With r2SCAN+D3(BJ), we obtain for a neutral Nb vacancy defect (site 4 of 5) in Nb14VPt (space group No. 123) (32-atom cell) a D(E) averaged from about 0.4 eV below to about 0.4 eV above E<sub>F</sub> of 0.974 states/eV per atom.
Calculations on Hf replacing Mo (site 2 of 2) in ordered W<sub>0.2</sub>Mo<sub>0.8</sub>Rh (space group #123) (12.5% Hf doping) with PBEsol yield a D(E) averaged from about 0.4 eV below to about 0.4 eV above E<sub>F</sub> of 0.687 states/eV per atom.
With HSE06, we obtain for Cu substituting for Mg in Mg2PdZn5 (space group I4/mmm) (1 in 8) (remark: doubtful: the k-mesh, or the interpolation on it, may be too coarse) a D(E) averaged from about 0.4 eV below to about 0.4 eV above E<sub>F</sub> of 0.231 states/eV per atom.
With r2SCAN+SOC, we obtain for Se replacing P in CdPd<sub>5</sub>P (space group #123) (sublattice concentration 1/4) a D(E) averaged from about 0.4 eV below to about 0.4 eV above E<sub>F</sub> of 0.332 states/eV per atom.